Computed values

formula	symmetry	functional	result
Ba2MgZn3Ga4	P-4m2	DFT (r2SCAN)	magnitude of CQ(Mg) 2.82 MHz; highest Mg NQR frequency 0.846 MHz
MgCu5Al2	I41/amd	DFT (r2SCAN)	magnitude of CQ(Al) 0.984 MHz; highest Al NQR frequency 0.272 MHz
KNd2CuS4	Cmcm	DFT (r2SCAN)	magnitude of CQ(Cu) 10.6 MHz; highest Cu NQR frequency 5.95 MHz
CaMg4Sn3	P4/mmm	DFT (r2SCAN)	magnitude of CQ(Mg) 0.517 MHz; highest Mg NQR frequency 0.152 MHz
ZrTiPdAu	P4mm	DFT (r2SCAN)	magnitude of CQ(Ti) 9.07 MHz; highest Ti NQR frequency 1.94 MHz; Pd-site Vzz -8.37 ×10²¹ V/m²; asymmetry parameter of the electric field gradient at Pd 0.00; magnitude of CQ(Pd) 134 MHz; highest Pd NQR frequency 40.1 MHz
CsLuCr2O8	P-3m1	DFT (r2SCAN)	magnitude of CQ(Lu) 549 MHz; highest Lu NQR frequency 118 MHz; Cr-site Vzz -0.27 ×10²¹ V/m²; asymmetry parameter of the electric field gradient at Cr 0.00; magnitude of CQ(Cr) 0.994 MHz; highest Cr NQR frequency 0.497 MHz
MoNiAu2	P4mm	DFT (r2SCAN)	magnitude of CQ(Ni) 5.37 MHz; highest Ni NQR frequency 2.69 MHz
Pd2PtCu2Au2	C2/m	DFT (r2SCAN)	magnitude of CQ(Cu) 4.47 MHz; highest Cu NQR frequency 2.43 MHz
ScPd6Zn	P4/mmm	DFT (r2SCAN)	magnitude of CQ(Zn) 1.57 MHz; highest Zn NQR frequency 0.472 MHz
Zr4ZnSb	P4/mcc	DFT (r2SCAN)	magnitude of CQ(Zn) 7.77 MHz; highest Zn NQR frequency 2.33 MHz; Sb-site Vzz 26.9 ×10²¹ V/m²; asymmetry parameter of the electric field gradient at Sb 0.00; magnitude of CQ(Sb) 354 MHz; highest Sb NQR frequency 106 MHz
LaNiP	I41md	DFT (r2SCAN)	magnitude of CQ(Ni) 38.4 MHz; highest Ni NQR frequency 19.2 MHz; P-site Vzz -2.28 ×10²¹ V/m²; asymmetry parameter of the electric field gradient at P 0.00
Ca2CoRu3B4	P-4m2	DFT (r2SCAN)	magnitude of CQ(Co) 6.80 MHz; highest Co NQR frequency 1.46 MHz
NaBrF2	P63/mmc	DFT (r2SCAN)	magnitude of CQ(Br) 1183 MHz; highest Br NQR frequency 592 MHz; F-site Vzz 17.9 ×10²¹ V/m²; asymmetry parameter of the electric field gradient at F 0.00
LaMg11Ni	C2/m	DFT (r2SCAN)	magnitude of CQ(Ni) 4.60 MHz; highest Ni NQR frequency 2.59 MHz
CsKCdF4	I4mm	DFT (r2SCAN)	magnitude of CQ(K) 0.603 MHz; highest K NQR frequency 0.302 MHz; Cd-site Vzz -3.55 ×10²¹ V/m²; asymmetry parameter of the electric field gradient at Cd 0.00
ScPd2Pt5	I4/mmm	DFT (r2SCAN)	magnitude of CQ(Pd) 12.6 MHz; highest Pd NQR frequency 3.77 MHz